Relaxed structures from a DFT study of an ordered monolayer of the carboxylic acid C7H5F9O2 (R-COOH → RCOO* + ½ H2, R = 1H,1H,2H,2H-perfluorohexyl) on bare Au(111)

They can include metastable forms, forms that only their symmetry keeps from distorting, and reference structures, such as a clean host or a free molecule. Many lattices were held, and may come from another functional. Learned potentials proposed many of the starting structures, and made any amorphous part.

A slab (16 Au, 7 C, 9 F, 4 H and 2 O atoms), relaxed in rev-vdW-DF2 with the first 8 atoms held:
38
Lattice="5.7987 0 0 2.8994 5.0219 0 0 0 36" pbc="T T F"
Au 2.899 1.674 1
Au 5.799 1.674 1
Au 4.349 4.185 1
Au 7.248 4.185 1
Au 1.45 0.837 3.367
Au 4.349 0.837 3.367
Au 2.899 3.348 3.367
Au 5.799 3.348 3.367
Au 5.799 0.029 5.735
Au 4.343 2.547 5.725
Au 7.252 2.546 5.723
Au 2.899 0.006 5.78
Au 2.896 1.748 8.092
Au 5.796 1.769 8.091
Au 4.34 4.277 8.162
Au 7.25 4.278 8.153
O 4.044 4.042 10.38
O 7.552 4.003 10.365
C 2.897 3.829 10.898
H 3.488 2.297 12.217
H 6.689 2.474 12.186
C 2.927 3.244 12.303
C 7.34 3 12.902
H 3.535 3.905 12.941
H 6.848 3.951 13.158
F 2.161 0.899 13.837
F 5.315 1.16 14.094
C 1.662 2.159 14.154
C 6.111 1.942 14.906
F 2.558 2.733 15.03
F 5.502 3.157 15.049
F 0.997 0.054 16.184
F 3.991 0.303 16.305
C 6.197 1.273 16.315
C 4.836 1.05 17.05
F 6.955 2.058 17.138
F 4.248 2.229 17.339
F 5.081 0.393 18.208

A slab (16 Au, 7 C, 9 F, 4 H and 2 O atoms), relaxed in rev-vdW-DF2 with the first 8 atoms held:
38
Lattice="-2.8994 5.0219 0 -4.3491 -2.5109 0 0 0 36" pbc="T T F"
Au -4.349 -0.837 1
Au -1.45 -0.837 1
Au -5.799 1.674 1
Au -2.899 1.674 1
Au -2.899 -1.674 3.367
Au -4.349 0.837 3.367
Au -1.45 0.837 3.367
Au -2.899 3.348 3.367
Au -2.901 0.001 5.741
Au -0.014 -0.006 5.741
Au -1.464 2.506 5.74
Au -4.336 2.522 5.795
Au -4.372 -0.844 8.076
Au -5.834 1.658 8.115
Au -1.483 -0.85 8.17
Au -2.931 1.658 8.162
O -1.457 -0.495 10.391
O -2.627 1.478 10.386
C -1.928 0.562 10.927
H -5.727 0.401 12.296
C -1.585 0.741 12.401
H -0.522 0.481 12.519
C -1.874 2.151 12.921
H -2.953 2.363 12.904
H -2.154 -0.012 12.973
F -5.32 2.11 14.261
C -1.365 2.288 14.341
F -4.337 -0.406 14.37
F -2.999 3.931 14.848
C -6.009 1.164 14.989
F -1.919 1.314 15.139
F -2.38 -1.315 16.468
C -5.639 1.322 16.5
F -4.306 1.072 16.652
F -4.348 -2.035 17.139
C -5.923 2.724 17.132
F -2.003 2.926 17.23
F -5.48 2.708 18.411

A slab (16 Au, 7 C, 9 F, 4 H and 2 O atoms), relaxed in rev-vdW-DF2 with the first 8 atoms held:
38
Lattice="-2.8994 5.0219 0 -4.3491 -2.5109 0 0 0 36" pbc="T T F"
Au -4.349 -0.837 1
Au -1.45 -0.837 1
Au -5.799 1.674 1
Au -2.899 1.674 1
Au -2.899 -1.674 3.367
Au -4.349 0.837 3.367
Au -1.45 0.837 3.367
Au -2.899 3.348 3.367
Au -5.781 -0.011 5.747
Au -4.359 2.525 5.729
Au -2.913 -0.013 5.753
Au -0.032 0.004 5.789
Au -5.797 1.668 8.102
Au -2.902 1.701 8.087
Au -4.356 4.179 8.145
Au -4.359 -0.811 8.183
O -1.752 -0.976 10.357
O -4.028 -0.72 10.419
C -2.875 -0.846 10.944
C -2.824 -0.795 12.469
H -3.689 3.462 12.48
H -2.619 0.261 12.726
H -3.814 -1.046 12.874
H -4.916 2.265 12.974
C -4.625 3.326 13.044
F -2.118 2.901 14.463
C -4.358 3.663 14.497
F -0.992 -0.056 14.594
F -3.707 1.437 14.984
F -2.619 -1.432 15.232
C -3.295 2.733 15.159
F -5.107 -0.41 16.679
C -3.012 2.952 16.681
F -2.579 4.231 16.87
F -2.36 0.717 17.28
C -1.943 2.001 17.316
F -4.171 2.764 17.379
F -1.769 2.361 18.609

A slab (20 Au, 7 C, 9 F, 4 H and 2 O atoms), relaxed in rev-vdW-DF2 with the first 10 atoms held:
42
Lattice="-1.4497 7.5328 0 -4.3491 -2.5109 0 0 0 36" pbc="T T F"
Au -4.349 -0.837 1
Au -1.45 -0.837 1
Au -2.899 1.674 1
Au -4.349 4.185 1
Au -1.45 4.185 1
Au -2.899 -1.674 3.367
Au -4.349 0.837 3.367
Au -1.45 0.837 3.367
Au -2.899 3.348 3.367
Au -1.45 5.859 3.367
Au -2.874 -0.013 5.736
Au -5.772 4.996 5.713
Au -4.321 2.482 5.758
Au -1.443 2.491 5.786
Au -2.854 4.994 5.756
Au -4.307 -0.905 8.109
Au -4.338 4.201 8.136
Au -2.885 1.639 8.155
Au -1.444 4.19 8.152
Au -2.869 6.686 8.151
O -3.182 1.492 10.375
O -1.125 4.055 10.362
C -4.335 1.407 10.91
H -4.313 -0.098 12.37
C -4.335 1.005 12.381
F -5.217 3.755 12.565
H -2.117 3.896 12.562
H -3.391 1.328 12.84
C -1.208 3.979 13.177
C -1.055 5.412 13.639
F -3.386 5.851 13.656
F -0.689 0.722 13.954
H -1.337 3.358 14.076
F -4.279 3.023 14.441
C -2.276 5.928 14.46
C -0.748 -0.149 15.013
F -3.119 0.234 15.23
F -2.446 5.087 15.53
F -5.424 5.016 15.773
C -1.948 0.316 15.903
F -1.744 1.614 16.241
F -2.038 -0.413 17.032

A slab (20 Au, 7 C, 9 F, 4 H and 2 O atoms), relaxed in rev-vdW-DF2 with the first 10 atoms held:
42
Lattice="-1.4497 7.5328 0 -4.3491 -2.5109 0 0 0 36" pbc="T T F"
Au -4.349 -0.837 1
Au -1.45 -0.837 1
Au -2.899 1.674 1
Au -4.349 4.185 1
Au -1.45 4.185 1
Au -2.899 -1.674 3.367
Au -4.349 0.837 3.367
Au -1.45 0.837 3.367
Au -2.899 3.348 3.367
Au -1.45 5.859 3.367
Au -4.306 2.475 5.747
Au -5.775 5.003 5.743
Au -2.88 4.996 5.713
Au -2.889 -0.024 5.791
Au -1.427 2.472 5.751
Au -4.354 -0.943 8.146
Au -1.445 4.173 8.096
Au -2.873 6.596 8.147
Au -2.901 1.61 8.161
Au -4.318 4.133 8.151
O -4.655 -0.719 10.353
O -2.599 1.821 10.373
C -1.445 1.931 10.901
H -1.452 3.469 12.328
C -1.446 2.366 12.362
F -2.017 7.152 12.548
H -3.665 -0.517 12.569
H -2.395 2.065 12.826
C -4.582 -0.606 13.171
C -0.387 0.47 13.626
F -3.858 5.049 13.647
F -5.11 2.65 13.946
H -4.467 0.012 14.074
F -1.517 0.344 14.42
C -4.968 4.974 14.451
C -5.051 3.519 15.005
F -2.68 3.134 15.228
F -3.348 -1.716 15.519
F -1.826 5.89 15.762
C -3.853 3.051 15.898
F -4.061 1.753 16.232
F -3.766 3.778 17.029

A slab (20 Au, 7 C, 9 F, 4 H and 2 O atoms), relaxed in rev-vdW-DF2 with the first 10 atoms held:
42
Lattice="-1.4497 7.5328 0 -4.3491 -2.5109 0 0 0 36" pbc="T T F"
Au -4.349 -0.837 1
Au -1.45 -0.837 1
Au -2.899 1.674 1
Au -4.349 4.185 1
Au -1.45 4.185 1
Au -2.899 -1.674 3.367
Au -4.349 0.837 3.367
Au -1.45 0.837 3.367
Au -2.899 3.348 3.367
Au -1.45 5.859 3.367
Au -4.332 2.485 5.711
Au -1.427 2.485 5.75
Au -2.877 5.025 5.743
Au -2.889 -0.035 5.794
Au -5.79 5.012 5.753
Au -4.318 4.131 8.086
Au -4.423 -0.85 8.163
Au -2.945 1.679 8.156
Au -1.449 4.177 8.152
Au -2.936 6.668 8.156
O -4.289 -1.263 10.364
O -2.467 6.758 10.351
C -0.296 0.137 10.876
H -4.354 3.167 11.671
H -1.646 5.251 12.208
C -5.571 4.875 12.279
C -5.142 3.407 12.405
H -4.737 5.561 12.478
H -0.579 0.082 12.994
F -3.037 1.468 13.099
F -0.759 3.296 13.518
C -4.606 3.104 13.787
C -4.113 1.63 13.942
F -3.534 3.93 14.083
F -2.269 -0.595 14.609
F -1.218 5.853 14.743
F -4.269 -1.145 15.327
C -3.691 1.191 15.381
C -3.232 -0.299 15.514
F -2.656 1.98 15.79
F -4.739 1.352 16.239
F -2.734 -0.494 16.753

A slab (24 Au, 7 C, 9 F, 4 H and 2 O atoms), relaxed in rev-vdW-DF2 with the first 12 atoms held:
46
Lattice="-4.3491 7.5328 0 -4.3491 -2.5109 0 0 0 36" pbc="T T F"
Au -4.349 -0.837 1
Au -1.45 -0.837 1
Au -5.799 1.674 1
Au -2.899 1.674 1
Au -7.248 4.185 1
Au -4.349 4.185 1
Au -2.899 -1.674 3.367
Au -4.349 0.837 3.367
Au -1.45 0.837 3.367
Au -5.799 3.348 3.367
Au -2.899 3.348 3.367
Au -4.349 5.859 3.367
Au -4.361 2.505 5.725
Au -2.903 5.004 5.732
Au -5.767 -0.017 5.763
Au -2.894 -0.017 5.761
Au -5.796 5.023 5.759
Au -4.355 7.525 5.803
Au -2.916 1.703 8.083
Au -5.82 6.585 8.136
Au -4.374 -0.883 8.176
Au -5.79 1.661 8.174
Au -7.237 4.079 8.151
Au -4.33 4.131 8.188
O -1.694 -0.636 10.314
O -3.98 -0.461 10.379
C -2.806 -0.319 10.854
H -2.276 2.277 11.136
H -3.993 2.053 11.599
C -2.952 1.898 11.924
F -6.679 2.221 11.977
C -2.69 0.404 12.187
H -1.677 0.259 12.578
F -4.416 4.282 12.59
H -3.427 0.007 12.896
F -7.603 4.616 12.885
C -3.105 4.221 12.993
C -2.703 2.722 13.17
F -5.706 0.195 13.509
C -7.916 4.063 14.082
F -3.38 2.198 14.245
C -7.291 2.636 14.242
F -4.913 6.51 14.193
F -5.964 2.789 14.505
F -7.445 4.867 15.06
F -3.54 4.58 15.329

A slab (24 Au, 7 C, 9 F, 4 H and 2 O atoms), relaxed in rev-vdW-DF2 with the first 12 atoms held:
46
Lattice="5.7987 5.0219 0 -2.8994 5.0219 0 0 0 36" pbc="T T F"
Au 0 1.674 1
Au -1.45 4.185 1
Au 1.45 4.185 1
Au 4.349 4.185 1
Au 0 6.696 1
Au 2.899 6.696 1
Au 0 3.348 3.367
Au 2.899 3.348 3.367
Au -1.45 5.859 3.367
Au 1.45 5.859 3.367
Au 4.349 5.859 3.367
Au 2.899 8.37 3.367
Au -0.043 5.04 5.732
Au 2.854 5.037 5.74
Au 5.749 5.046 5.745
Au 1.385 2.519 5.768
Au 1.428 7.527 5.753
Au 4.302 7.54 5.763
Au 1.391 4.248 8.148
Au 4.269 4.205 8.085
Au -1.494 4.27 8.11
Au -0.053 1.756 8.164
Au -0.061 6.742 8.164
Au 2.83 6.766 8.177
O -0.323 1.356 10.351
O 3.191 6.524 10.416
C 4.331 6.214 10.891
H 4.091 3.586 11.129
H 2.574 4.26 11.783
F 0.236 6.353 11.878
C 3.645 4.113 11.992
C 4.334 5.471 12.22
H 5.371 5.336 12.542
F -1.013 4.191 12.972
H 3.787 6.053 12.974
F 1.582 2.34 13.109
C -0.007 6.952 13.089
C 0.903 8.216 13.186
F 2.216 7.78 13.285
F 1.408 5.296 14.026
C -0.869 4.724 14.212
C 0.186 5.877 14.202
F 3.521 3.838 14.368
F -2.068 5.175 14.64
F -0.453 3.751 15.051
F 0.151 6.464 15.432

A slab (24 Au, 7 C, 9 F, 4 H and 2 O atoms), relaxed in rev-vdW-DF2 with the first 12 atoms held:
46
Lattice="5.7987 5.0219 0 -2.8994 5.0219 0 0 0 36" pbc="T T F"
Au 0 1.674 1
Au -1.45 4.185 1
Au 1.45 4.185 1
Au 4.349 4.185 1
Au 0 6.696 1
Au 2.899 6.696 1
Au 0 3.348 3.367
Au 2.899 3.348 3.367
Au -1.45 5.859 3.367
Au 1.45 5.859 3.367
Au 4.349 5.859 3.367
Au 2.899 8.37 3.367
Au 2.866 5.032 5.715
Au 1.41 7.555 5.71
Au 4.317 7.553 5.749
Au 1.406 2.523 5.769
Au -0.045 5.033 5.78
Au 5.776 5.043 5.789
Au 0.028 1.754 8.137
Au 4.309 4.22 8.119
Au 2.834 6.719 8.054
Au 1.467 4.248 8.192
Au -1.411 4.257 8.173
Au 0.008 6.763 8.19
O -0.539 1.741 10.308
O -1.816 3.644 10.315
C 4.337 7.521 10.753
H 3.597 4.963 11.062
H 2.453 7.239 11.668
F 2.554 2.776 11.846
C 3.495 6.97 11.899
C 3.644 5.452 12.05
F 1.3 5.199 12.291
H 4.609 5.179 12.501
H 3.756 7.499 12.829
C 2.515 4.903 12.891
F -1.55 5.588 12.879
C 2.566 3.359 13.09
F 0.213 3.055 13.367
F 0.856 8.069 13.7
C 1.415 2.731 13.939
F 2.507 5.49 14.142
C -1.469 6.197 14.082
F -0.361 5.779 14.725
F 0.345 0.809 14.813
F 1.455 3.246 15.201
